Computed values

LaAuO in #166 by MACE-MPA-0 (machine-learned potential) -> ΔHf -2.27 eV atom⁻¹
ordered K2.5Li0.5Sb in #166 by r²SCAN+D3(BJ)-ATM+SOC (remark: doubtful: it includes the strain energy of another functional's geometry) -> ΔHf -0.58 eV atom⁻¹
Ca4Ir4Ga2SiGe in I4mm by GAM -> ΔHf -0.44 eV atom⁻¹
TiAu3Zn3 in R-3 by LDA (remark: doubtful: it includes the strain energy of another functional's geometry) -> ΔHf -0.15 eV atom⁻¹
In2TeS4 in #12 by rev-vdW-DF2 -> ΔHf -0.43 eV atom⁻¹
ordered Sc2Te0.25Se0.75 in #38 by PBEsol -> ΔHf -0.99 eV atom⁻¹
ordered Sc0.625Al0.375N in #47 by PBEsol -> ΔHf -1.73 eV atom⁻¹
Ca5Pd4Au in P4/mmm by r2SCAN -> ΔHf -0.70 eV atom⁻¹
TaAlB in #63 by HSE06 (remark: doubtful: it includes the strain energy of another functional's geometry) -> ΔHf -0.59 eV atom⁻¹
NiSe in P-3m1 by BEEF-vdW -> ΔHf -0.24 eV atom⁻¹ [lab value: NiSe (phase not stated): formation enthalpy = -14.1 kcal/mol (298 K)]
SnSi8C in Cm by rVV10 (remark: doubtful: it includes the strain energy of another functional's geometry) -> ΔHf 0.21 eV atom⁻¹
Y2Sc2Ag3Hg5 in #1 by PBEsol -> ΔHf -0.38 eV atom⁻¹
FePtNi6 in #187 by PET-OMat-S (machine-learned potential) -> ΔHf -0.05 eV atom⁻¹
Sc3MnC3 in #63 by HSE06 (remark: doubtful: it includes the strain energy of another functional's geometry) -> ΔHf -0.29 eV atom⁻¹
BeCdSnPbAs4 in I-4 by MACE-MPA-0 (machine-learned potential) -> ΔHf -0.06 eV atom⁻¹
Cs2TlSb in #44 by PBEsol+D3(BJ) (remark: doubtful: it includes the strain energy of another functional's geometry) -> ΔHf -0.34 eV atom⁻¹
Fe3CoPt4Ni6 in #6 by PBEsol -> ΔHf 0.01 eV atom⁻¹
Sc5AgSe4S4 in Imm2 by PET-OMat-S (machine-learned potential) -> ΔHf -1.59 eV atom⁻¹
Cd3ZnSTe3 in #38 by BEEF-vdW -> ΔHf -0.45 eV atom⁻¹
BaPd4B in #62 by SevenNet-0 (machine-learned potential) -> ΔHf -0.54 eV atom⁻¹
HfZrVS6 in P312, sheet, 1 layer by PET-OMat-S (machine-learned potential) (remark: doubtful: it includes the strain energy of another functional's geometry) -> ΔHf -1.27 eV atom⁻¹
Ca2H3Br in #164 by BLYP (remark: doubtful: it includes the strain energy of another functional's geometry) -> ΔHf -1.09 eV atom⁻¹
Mg12Zn2In3Ga in P-6 by r2SCAN -> ΔHf -0.11 eV atom⁻¹
ScAgTe2 in #164 by PET-OMAD-S (machine-learned potential) -> ΔHf -0.78 eV atom⁻¹